First-principles data

## C2H4 adsorbed on Al/Cu-terminated η2-CuAl(001) (axes b < c < a)
RPBE//rev-vdW-DF2 results
remark: the same calculation in rev-vdW-DF2 missed its lab check
adsorption energy ΔE_ads (exothermic negative): -0.81 eV
energy of formation from CH4(g) and H2(g): 1.61 eV

## CH3-precovered Ru(0001) (5.9 CH3 per nm²) with adsorbed N2O, 1.02 nm² cell
rev-vdW-DF2 results
remark: this method missed its lab check on clean surfaces
adsorption energy ΔE_ads (exothermic negative): -1.13 eV

## Sn(NMe2)4 adsorbed on hydroxylated wurtzite ZnO(0001), with 5.6 bridging OH per nm², coverage 0.92 per nm², intact
ωB97M-V//r2SCAN+rVV10 results
remark: not checked against measurements; the slab has an unscreened polarization field; a bond of the surface opens
adsorbate binding energy Eb (more negative = stronger binding): -2.80 eV

## RuO4 adsorbate on the clean (111) surface of palladium, coverage 0.95 per nm², intact
r2SCAN+rVV10 results
remark: this method missed its lab check
adsorbate binding energy Eb (more negative = stronger binding): -2.55 eV

## CO adsorbed at the bare (001) face of monoclinic WO3, coverage 0.92 per nm², intact
r2SCAN+rVV10 results
adsorbate binding energy Eb (more negative = stronger binding): -0.60 eV

## AlH(CH3)2 adsorbed on Al/Ni-terminated NiAl(110) precovered with 3.0 Me-amd per nm², 1.64 nm² cell, Me-amd: N,N'-dimethylacetamidinate
r2SCAN+rVV10//rev-vdW-DF2 results
remark: the same calculation in rev-vdW-DF2 missed its lab check on clean surfaces
adsorption energy ΔE_ads (exothermic negative): -1.43 eV

## SiH3Cl adsorbed on Si-terminated CoSi2(111) precovered with 4.0 (Cp) per nm², 1.49 nm² cell
rev-vdW-DF2 results
remark: this method missed its lab check on clean surfaces; the layer has a lower arrangement that the search missed
adsorption energy ΔE_ads (exothermic negative): -0.39 eV

## SiMe4 adsorbed on amorphous HfO2 with 6.7 F per nm², coverage 0.84 per nm², intact
ωB97M-V//r2SCAN+rVV10 results
remark: not checked against measurements; one small patch, and a learned potential made the glass; the surface is metastable, as it has a lower form
adsorbate binding energy Eb (more negative = stronger binding): -0.72 eV

## NH2 on AlN(0001), top Al atoms three-quarters OH-terminated and one-quarter H2O-terminated, coverage 1.00 per nm², intact
RPBE-D3//r2SCAN+rVV10 results
remark: not checked against measurements; the slab has an unscreened polarization field; the surface is metastable, as it has a lower form
adsorbate binding energy Eb (more negative = stronger binding): -0.42 eV

## PF3-precovered (1.9 nm⁻²), Al-terminated RuAl(100) with adsorbed AlH(CH3)2, 1.07 nm² cell
rev-vdW-DF2 results
remark: this method missed its lab check on clean surfaces; it may split as it lands
adsorption energy ΔE_ads (exothermic negative): -2.16 eV
change in adsorbate binding energy from the clean surface (positive = weakened, negative = strengthened): -0.17 eV

## MoI4 adsorbed on Mo(110) precovered with 23.2 B per nm², 1.12 nm² cell
optB88-vdW//rev-vdW-DF2 results
remark: the same calculation in rev-vdW-DF2 missed its lab check on clean surfaces
adsorption energy ΔE_ads (exothermic negative): -4.00 eV

## Al(dmap)(CH3)2 adsorbed on Al-terminated Ni2Al3(10-11), dmap: 1-dimethylamino-2-propoxide
RPBE//rev-vdW-DF2 results
remark: the same calculation in rev-vdW-DF2 missed its lab check
adsorption energy ΔE_ads (exothermic negative): -0.26 eV
ΔE_form, energy zero set by solid Al and CH4, H2O, NH3 and H2 gases: 5.54 eV

## adsorbed methanol on the bare (0001) surface of rhenium, coverage 0.95 per nm², intact
RPBE results
remark: the same calculation in r2SCAN+rVV10 missed its lab check
adsorbate binding energy Eb (more negative = stronger binding): -0.19 eV

## Si3H8 on IrSi(011) (axes b < a < c), Si termination, precovered with 7.6 Si per nm², 1.57 nm² cell
rev-vdW-DF2 results
remark: this method missed its lab check on clean surfaces
adsorption energy ΔE_ads (exothermic negative): -0.60 eV

## CO2 adsorbed on Ir(111) precovered with 3.9 CO per nm², 1.03 nm² cell
optB88-vdW//rev-vdW-DF2 results
remark: the same calculation in rev-vdW-DF2 missed its lab check on clean surfaces
adsorption energy ΔE_ads (exothermic negative): -0.26 eV
change in adsorbate binding energy from the clean surface (positive = weakened, negative = strengthened): -0.04 eV

## Pt(CH2CHCH2)2 adsorbed on Si-terminated PtSi(011) (axes b < a < c) precovered with 17.7 Pt per nm², 1.58 nm² cell
rev-vdW-DF2 results
remark: this method missed its lab check on clean surfaces; the surface itself rearranges
adsorption energy ΔE_ads (exothermic negative): -3.35 eV

## RhF6 on Si-terminated MnP-type RhSi(011) (cell axes b < a < c) pre-covered with 10.1 F/nm², 1.58 nm² cell
r2SCAN+rVV10//rev-vdW-DF2 results
remark: the same calculation in rev-vdW-DF2 missed its lab check on clean surfaces; the surface itself rearranges; it may split as it lands; the layer has a lower arrangement that the search missed; may include a further rebuilding of the surface
adsorption energy ΔE_ads (exothermic negative): -6.51 eV

## Zr(NMe2)4 adsorbed on hydroxylated bixbyite In2O3(111), with 3.4 bridging OH per nm², coverage 0.56 per nm², intact
r2SCAN+rVV10 results
remark: not checked against measurements; at best metastable, as a reacted form is lower in r2SCAN+rVV10; a bond of the surface opens
adsorbate binding energy Eb (more negative = stronger binding): -2.30 eV

## MeCp-precovered Rh(211) (1.7 ligands/nm²) with adsorbed NH3, 1.78 nm² cell
optB88-vdW//rev-vdW-DF2 results
remark: the same calculation in rev-vdW-DF2 missed its lab check on clean surfaces; the layer has a lower arrangement that the search missed
adsorption energy ΔE_ads (exothermic negative): -0.98 eV

## AlMe2(OiPr) adsorbed on fluorinated anatase TiO2(101), with 5.2 terminal F and 5.2 bridging F per nm², coverage 0.86 per nm², intact
r2SCAN+rVV10 results
remark: not checked against measurements; counts from the monomer, though the vapour can be largely dimers
adsorbate binding energy Eb (more negative = stronger binding): -1.69 eV

## Mo(PF3)6 adsorbed on Si-terminated Mo5Si3(110)
optB88-vdW//rev-vdW-DF2 results
remark: the same calculation in rev-vdW-DF2 missed its lab check
adsorption energy ΔE_ads (exothermic negative): -0.69 eV
ΔEf [Mo(s), HF(g), PH3(g), H2(g) reference]: -13.08 eV

## hexafluoroacetylacetone (enol) adsorbed on fluorinated rutile SnO2(110), with 4.7 terminal F and 4.7 bridging F per nm², coverage 0.78 per nm², intact
rev-vdW-DF2//r2SCAN+rVV10 results
remark: not checked against measurements; the gap nearly closes, so it's sensitive to the cell and method; depends on the slab's thickness
adsorbate binding energy Eb (more negative = stronger binding): -0.46 eV

## CH4 adsorbed on Sc/Si-terminated ScSi(010) (axes c < a < b)
rev-vdW-DF2 results
remark: this method missed its lab check
adsorption energy ΔE_ads (exothermic negative): -0.26 eV

## CH3 adsorbed on CsCl-type RuSi(110), Ru/Si termination, Cl precoverage 7.2 nm⁻², 0.97 nm² cell
optB88-vdW//rev-vdW-DF2 results
remark: the same calculation in rev-vdW-DF2 missed its lab check on clean surfaces; the surface itself rearranges; the layer rearranges into a higher form than its reference, and a lower one may exist
adsorption energy ΔE_ads (exothermic negative): -1.82 eV
change in adsorbate binding energy from the clean surface (positive = weakened, negative = strengthened): -0.03 eV

## SiMe3(NHSiMe3) adsorbed on bare bixbyite Y2O3(111), coverage 0.52 per nm², intact
rev-vdW-DF2//r2SCAN+rVV10 results
remark: not checked against measurements
adsorbate binding energy Eb (more negative = stronger binding): -1.32 eV

## CF2 adsorbate on the clean (110) surface of niobium, coverage 0.81 per nm², intact
r2SCAN+rVV10 results
remark: this method missed its lab check; at best metastable, as a reacted form is lower in r2SCAN+rVV10
adsorbate binding energy Eb (more negative = stronger binding): -2.77 eV

## CH3-precovered (7.8 nm⁻²), Si-terminated NbSi2(10-12) with adsorbed SiH2Cl2, 1.53 nm² cell
r2SCAN+rVV10//rev-vdW-DF2 results
remark: the same calculation in rev-vdW-DF2 missed its lab check on clean surfaces; the surface itself rearranges; it may split as it lands; may include a further rebuilding of the surface
adsorption energy ΔE_ads (exothermic negative): -0.28 eV

## GaMe3 adsorbed on hydroxylated α-Al2O3(1-102), with 4.1 terminal OH and 4.1 bridging OH per nm², coverage 0.82 per nm², intact
ωB97M-V//r2SCAN+rVV10 results
remark: not checked against measurements
adsorbate binding energy Eb (more negative = stronger binding): -1.32 eV

## atomic Cl adsorbed on Ni/Si-terminated NiSi(111) precovered with 2.6 PF3 per nm², 1.16 nm² cell
rev-vdW-DF2 results
remark: this method missed its lab check on clean surfaces
adsorption energy ΔE_ads (exothermic negative): -3.91 eV
change in adsorbate binding energy from the clean surface (positive = weakened, negative = strengthened): -0.08 eV

## C2H4 adsorbate on a fluorinated m-ZrO2(-111) slab, 18.0 F atoms/nm², coverage 0.75 per nm², intact
r2SCAN+rVV10 results
remark: not checked against measurements; the surface is metastable, as it has a lower form
adsorbate binding energy Eb (more negative = stronger binding): -0.48 eV

## N2 adsorbate on a bare β-Si3N4(0001) slab, coverage 0.67 per nm², intact
RPBE-D3//r2SCAN+rVV10 results
remark: not checked against measurements; the surface is metastable, as it has a lower form
adsorbate binding energy Eb (more negative = stronger binding): -0.42 eV

## CO adsorbed on fluorinated hexagonal La2O3(0001) with 15.0 F per nm², coverage 0.83 per nm², intact
RPBE-D3//r2SCAN+rVV10 results
remark: not checked against measurements; one of several forms of this termination; the surface is metastable, as it has a lower form
adsorbate binding energy Eb (more negative = stronger binding): -0.22 eV